Calculated properties

Within GGA-PBE, CdO (Fm-3m) is found to have a compression modulus of 126 GPa. In experiments on it, the bulk modulus is 140 GPa.

A sheet of ZrPtS4 (-2% uniaxial strain in its plane, at right angles to a shortest lattice vector) was studied in LDA, where its E$_{vac}$ − E$_{CBM}$ equals 5.4 eV.

Within HSE06@PBE, In5AlP6 (Cm) (-3% uniaxial strain along [001]) is found to have a calculated energy gap of 1.6 eV.

Within LDA, PtRhCo2 (P2/m) is found to have a net magnetization of 1.1 Bohr magnetons per atom.

Within GGA-PBEsol, thiospinel LiTi$_2$S$_4$ (remark: doubtful) is found to have a DOS within ~0.4 eV of E$_F$ of 0.483 states/eV per atom.

Within r²SCAN+rVV10, GeSi$_2$ (I$\bar{4}$m2, No. 119) is found to have a heat of formation of 0.0 eV atom⁻¹.

Within GGA-PBE, VSi (Amm2, No. 38) (-1% strain applied along the [001] axis) is found to have a DOS within ~0.2 eV of E$_F$ of 0.561 states/eV per atom and a Fermi velocity averaged over the Fermi surface of 4.347 10⁵ m/s.

hexagonal-diamond Ge (P63/mmc) was studied in HSE, where its calculated minimum vertical band gap equals 0.397 eV.

Within PET-OMat-S (machine-learned potential), a 2D sheet of ZrTe$_2$I$_2$ is found to have a lowest zone-center optical phonon frequency (negative if imaginary) of 38.42 1/cm.

Within MACE-MPA-0 (machine-learned potential), Ga$_2$AlN$_3$ (Cc, No. 9) is found to have a V/N of 11 A^3/atom.

Within rev-vdW-DF2, SnPtSe$_4$ (P2/c, No. 13) (-0.8% strain applied along the [010] axis) is found to have a longest Sn bond length in the first coordination shell of 2.757 Å and a mean ε$_{trans}$ of 0.702 %.

B2 RuAl (under 6 GPa) was studied in PET-OMat-S (machine-learned potential) (remark: without LO-TO splitting), where its ω$_{max}$(Γ) equals 324 1/cm.

Within MACE-MPA-0 (machine-learned potential), ordered Sn$_{0.5}$Si$_{0.5}$O$_2$ (I4$_1$md, No. 109) ((001) in-plane biaxial strain of -2.4%) is found to have a V/N of 10 A^3/atom.

Ti2Si3C5 (P3m1) (+0.8% uniaxial strain along [1-100]) was studied in GGA-PBE, where its strain energy per atom equals 0.702 meV/atom and its uniaxial normal stress (compression negative) equals 2.501 GPa.

Within LDA, LaSiGeNbO$_8$ (I$\bar{4}$m2, No. 119) is found to have an electron effective mass m* of 2.56 m_0.

AlNbO$_4$ (Pbcn, No. 60) ((001) in-plane biaxial strain of +2.4%) was studied in GGA-PBEsol, where its lowest zone-center optical phonon frequency (negative if imaginary) equals 88.30 1/cm, its mean electronic dielectric constant ε$_∞$ equals 5.546 and its orientationally averaged refractive index in the long-wavelength limit equals 2.355.

Within PET-OMat-S (machine-learned potential), Ba2ScNbO6 (P4/mmm) (-3% biaxial strain in the (001) plane, other dimensions held) is found to have a strain energy per atom of 32.07 meV/atom and an average of the two in-plane principal stresses (tension taken as positive) of -12.81 GPa.

Within GGA-PBEsol, TaNbCN (Pmm2, No. 25) is found to have a lowest zone-center optical phonon frequency (negative if imaginary) of 166.9 1/cm.

Within SevenNet-0 (machine-learned potential), B4AlNP4 (R3m) is found to have a V/N of 11 A^3/atom.

TaAs (P63mc) was studied in SevenNet-l3i5 (machine-learned potential), where its Voigt–Reuss–Hill shear modulus equals 33.41 GPa, its Young's modulus (Voigt–Reuss–Hill average) equals 93.75 GPa, its energy relative to the I41md phase equals 554.6 meV/atom, its Poisson's ratio (Voigt–Reuss–Hill average) equals 0.403, its polycrystalline longitudinal elastic wave velocity v$_l$ equals 4.474 km s⁻¹ and its polycrystalline transverse sound velocity equals 1.803 km s⁻¹.

Within MACE-MPA-0 (machine-learned potential), Au4PbBi (F-43m) (-1.6% biaxial strain in the (001) plane) is found to have a strain energy per atom of 1.850 meV/atom and an average of the two in-plane principal stresses (tension taken as positive) of -0.855 GPa.

Within GGA-PBEsol, Cd5S4Se (R3m) (+0.8% biaxial strain in the (10-10) plane) (remark: doubtful: the differences between the cells may be largely numerical noise or rounding) is found to have an electron effective mass m* of 0.09 m_0.

Within PBE0@PBE, MgZnTe2 (R3m) is found to have a calculated minimum vertical band gap of 2.874 eV.

Mg$_3$SnS$_2$Te$_2$ (P4/mmm, No. 123) was studied in GGA-PBEsol, where its heat of formation equals -0.8 eV atom⁻¹.